Task: estimate the r2SCAN meta-GGA result for tetragonal Ni2CaAs2 in I4/mmm, No. 139.
Answer: mean atoms-in-molecules (AIM) basin volume for Ca 13.2 Å^3, mean atoms-in-molecules (AIM) basin volume for Ni 13.4 Å^3 and mean atoms-in-molecules (AIM) basin volume for As 20.8 Å^3

Q: What does r2SCAN meta-GGA give for orthorhombic RhSbTe in Pca21, No. 29?
A: The mean atoms-in-molecules (AIM) basin volume for Rh is 18.7 Å^3, the mean atoms-in-molecules (AIM) basin volume for Sb is 22.6 Å^3 and the mean atoms-in-molecules (AIM) basin volume for Te is 25.7 Å^3.

Task: estimate the r²SCAN+rVV10 result for orthorhombic Sn2Na2KCl7 in Imm2, No. 44.
Answer: mean atoms-in-molecules (AIM) basin volume for K 23.6 Å^3, mean atoms-in-molecules (AIM) basin volume for Na 9.3 Å^3, mean atoms-in-molecules (AIM) basin volume for Sn 22.4 Å^3 and mean atoms-in-molecules (AIM) basin volume for Cl 34.7 Å^3

Q: What does r2SCAN meta-GGA give for tetragonal AlPt12Mn3 in P4/mmm, No. 123?
A: The mean atoms-in-molecules (AIM) basin volume for Mn is 9.6 Å^3, the mean atoms-in-molecules (AIM) basin volume for Pt is 17.0 Å^3 and the mean atoms-in-molecules (AIM) basin volume for Al is 5.1 Å^3.

Task: estimate the r2SCAN meta-GGA result for cubic Au4AgSr in F-43m, No. 216.
Answer: mean atoms-in-molecules (AIM) basin volume for Sr 17.1 Å^3, mean atoms-in-molecules (AIM) basin volume for Ag 21.5 Å^3 and mean atoms-in-molecules (AIM) basin volume for Au 21.2 Å^3

Task: estimate the r²SCAN+rVV10 result for monoclinic ordered Na0.5Li0.5AgCl3 in C2/c, No. 15.
Answer: mean atoms-in-molecules (AIM) basin volume for Na 8.4 Å^3, mean atoms-in-molecules (AIM) basin volume for Li 3.6 Å^3, mean atoms-in-molecules (AIM) basin volume for Ag 19.6 Å^3 and mean atoms-in-molecules (AIM) basin volume for Cl 30.7 Å^3

Q: What does r2SCAN meta-GGA give for monoclinic Zn3Mg2Sr2 in C2/m, No. 12?
A: The mean atoms-in-molecules (AIM) basin volume for Sr is 21.5 Å^3, the mean atoms-in-molecules (AIM) basin volume for Mg is 12.0 Å^3 and the mean atoms-in-molecules (AIM) basin volume for Zn is 36.6 Å^3.

Q: What does r²SCAN+rVV10 give for RbGaBr4 in Pnma?
A: The mean atoms-in-molecules (AIM) basin volume for Rb is 31.0 Å^3, the mean atoms-in-molecules (AIM) basin volume for Ga is 12.3 Å^3 and the mean atoms-in-molecules (AIM) basin volume for Br is 41.4 Å^3.